Compound & Case & Functional & Remark & Result \\
\hline
BuPO3H2 adsorbed on amorphous SiO2 with 4.1 Si-CH3 per nm² & coverage 0.69 per nm², intact & rev-vdW-DF2//r2SCAN+rVV10 & not checked against measurements; one small patch, and a learned potential made the glass & electronic adsorption energy ΔE$_{ads}$, exothermic negative -0.89 eV \\
RuCp2 adsorbed on Ru(0001) precovered with 7.5 H per nm² & 1.59 nm² cell & rev-vdW-DF2 & this method missed its lab check on clean surfaces & adsorbate binding energy (negative = attractive) -1.05 eV; ΔΔE_ads vs. clean surface (positive = weaker binding) 0.09 eV \\